r2SCAN+rVV10 run on SrAg₂PbCl₆ in No. 148 finished: energy separation ΔE to the next valence band = 0.10 eV
r2SCAN+rVV10 run on KInP in No. 12 finished: modulus of rigidity = 10.6 GPa, Young modulus = 28.6 GPa, Poisson's ratio ν = 0.35, density = 3.58 g/cm3, B = 32.1 GPa, universal anisotropy factor A_U = 16
r2SCAN+rVV10 run on C2H5O5P in P212121 finished: O 2p electron count per atom (filled states) = 4.9, VBM-referenced center of mass of the occupied O 2p partial DOS = -2.93 eV
r²SCAN run on Li₂Sr₄Al₂Ta₂ON₈ in No. 14 finished: formation enthalpy = -1.52 eV/atom
r²SCAN run on SrNpO₃ in No. 74 finished: Np-projected spin moment magnitude from a calculation with spin-orbit coupling = 2.44 μ_B
r²SCAN run on Sr₂ZnGa₅ in No. 63 finished: average interband dielectric loss factor ε″ over the 800–2500 nm band = 28
r²SCAN run on Mg₄AgGa₂ in No. 65 finished: plasma frequency ω_p = 6.51 eV, root-mean-square Fermi velocity = 10.4 ×10⁵ m/s, ρ·λ = 12.6 ×10⁻¹⁶ Ω m², minimum plasma frequency = 5.73 eV, largest principal plasma frequency = 7.50 eV, product of bulk resistivity and mean free path (ρ_0λ) along the optimal axis = 10.6 ×10⁻¹⁶ Ω m²
r²SCAN run on CaNiPdGa₂ in No. 119 finished: formation enthalpy = -0.58 eV/atom
r2SCAN+rVV10 run on C₈H₁₈Cu₃N₁₂O₆S₂ in No. 2 finished: shortest C–H bond length = 1.09 Å, N–N nearest-neighbor distance = 1.14 Å, shortest C–O bond length = 1.26 Å, shortest O–S bond length = 1.53 Å, shortest Cu–O bond length = 1.93 Å
r2SCAN shifted to the HSE06 gap run on KTlBaF₆ in No. 163 finished: refractive index perpendicular to the c axis at 589 nm = 1.49, refractive index along the c axis at 589 nm = 1.47
r2SCAN+rVV10 run on CsZn5Cl11 in C2/m finished: calculated bandgap = 4.40 eV
r²SCAN run on La₂RhSi₃ in No. 69 finished: bare Drude plasma energy = 1.87 eV, lowest principal unscreened plasma frequency = 1.67 eV, lowest-energy plasmon = 14.06 eV, solar-weighted absorptance of an optically thick sample = 51 %, fraction of daylight transmitted by a 10-nm-thick film = 25 %, spectral width of the indefinite-permittivity range = 0.00 eV